First-principles data

When ordered Mg0.4Cd0.4Zn0.2S0.6Se0.4 (space group Cm) is calculated with hybrid DFT (HSE06), the energy of mixing from Cd4ZnS3Se2 and Mg4ZnS3Se2 in the Cm structure is 2.495 meV/atom.
When Mg3CdZnS3Se2 (space group Cm) is calculated with hybrid DFT (HSE06), the energy of mixing from Cd4ZnS3Se2 and Mg4ZnS3Se2 in the Cm structure is 4.334 meV/atom.